gas-phase reaction AlH3(py) → AlH3 + pyridine, py: pyridine by ωB97M-V//PBE0-D3(BJ) (remark: this method missed its lab check) → ΔG_rxn at 500 K and 1 bar 55 kJ mol⁻¹, ΔG_rxn at 700 K and 1 bar 27 kJ mol⁻¹